Computed values

Task: estimate the r²SCAN result for the Y2VO5 (2 1 0) surface (space group Pnma, no. 62).
Answer: surface energy 0.85 J/m²